DFT results

When ScTiCuZn in No. 216 is calculated with r²SCAN, the λ at the reflectance dip is 500 nm and the R_min at the reflectivity dip is 29 %.

We ran r2SCAN+rVV10 on Cs2AgHCl6 in P42/mnm and found that its minimum hydrogen–chlorine bond distance d_min is 1.58 angstrom, its minimum silver–chlorine bond distance d_min is 2.29 angstrom and its minimum cesium–chlorine bond distance d_min is 3.63 angstrom.

We ran r²SCAN on Ti3Ni4Bi4 in No. 121 and found that its bulk modulus B_0 is 109 GPa.

When Na2MnBr2Cl2 in Cmmm is calculated with r2SCAN+U+rVV10, the ⟨q_Bader⟩(Na) is 0.88 e, the ⟨q_Bader⟩(Mn) is 1.39 e, the ⟨q_Bader⟩(Br) is -0.74 e and the ⟨q_Bader⟩(Cl) is -0.83 e.

We ran r²SCAN on Ti3WGa2 in No. 123 and found that its minimum titanium–gallium bond distance d_min is 2.72 angstrom and its minimum titanium–tungsten bond distance d_min is 2.72 angstrom.

We ran r²SCAN on FrFeS2 in No. 15 and found that its magnetic transition temperature (MFA) is 1910 K, its Curie-Weiss temperature θ_CW is -2170 K, its magnon bandwidth W is 222 meV, its maximum magnon propagation speed is 94 km s⁻¹ and its minimum spin-wave velocity is 9.1 km s⁻¹.

We ran r²SCAN on MgCu2Zn4 in No. 139 and found that its bare Drude plasma energy is 7.31 eV, its lowest unscreened intraband plasma energy over electric-field directions is 6.05 eV, its lowest plasmon excitation energy is 12.09 eV, its −ε_1/ε_2 at 633 nm is 1.0, its total solar absorptance of an opaque surface is 24 % and its visible transmittance T_vis at a film thickness of 10 nm is 21 %.

We ran r2SCAN+rVV10 on Sn5Se4 in No. 14 and found that its formation energy per atom is -0.33 eV/atom.

When V3Ag in No. 65 is calculated with r²SCAN, the bare Drude plasma energy is 3.96 eV, the lowest unscreened intraband plasma energy over electric-field directions is 3.23 eV, the lowest plasmon excitation energy is 11.27 eV, the −ε_1/ε_2 at 633 nm is 0.18, the total solar absorptance of an opaque surface is 37 % and the visible transmittance T_vis at a film thickness of 10 nm is 20 %.

We ran r²SCAN on Sc3Pd2Zn in No. 123 and found that its hyperbolic bandwidth is 0.00 eV and its mean imaginary part of the interband dielectric function from 800 to 2500 nm is 30.

When C8H12N2S4 in No. 14 is calculated with HSE, the computed VBM–CBM gap is 4.85 eV.

When Y5ZrIr6 in Immm is calculated with r²SCAN, the absorption cross section per unit volume of a small sphere in water from 400 to 700 nm is 21 μm²/μm³ and the absorption cross section per unit volume of a small sphere in water from 700 to 1350 nm is 4.9 μm²/μm³.

We ran r2SCAN+U on Bi2NiTcO6 in No. 14 and found that its hull distance is 32 meV per atom, its theoretical density is 9.07 g/cm³ and its DFT+SOC formation energy is -1.345 eV/atom.

We ran r2SCAN+rVV10 on Y5PtSb2 in Pnma and found that its density of states at the Fermi level with spin-orbit coupling is 0.49 per eV per atom.

We ran r²SCAN on YFeNi4 in No. 187 and found that its volume is 13.7 Å^3/atom.

We ran r²SCAN on Pd2Zn3Al in No. 15 and found that its Pd 4d partial density of states at the Fermi level per eV per Pd atom is 0.14, its Zn 3d partial density of states at the Fermi level per eV per Zn atom is 0.006 and its Al 3p partial density of states at the Fermi level per eV per Al atom is 0.32.